crystal; space group; system; theory; remark; result
cubic V₃Si; -; gallium dissolved at low concentration; r2SCAN; "it replaces Si; with a chemical potential of -1.87 eV for the replaced atom"; E_sol relative to the pure solute element -0.75 eV
tetragonal AuCl; #141; oxygen atom occupying a chlorine lattice site; HSE06; -; "(0/-1) thermodynamic transition level above the valence band edge 0.95 eV; (0/-1) thermodynamic transition level below the conduction band edge 1.20 eV"